First-principles data

KHgPS4 (space group P21/m); r2SCAN+rVV10 shifted to the HSE06 gap; refractive index at 589 nm at 39° to the c axis 2.28; refractive index nb at 589 nm 2.38; n(589 nm) at 24° from the a axis 2.53
Cs₂F₅Yb (space group C2/m); HSE06; calculated minimum direct energy gap 6.63 eV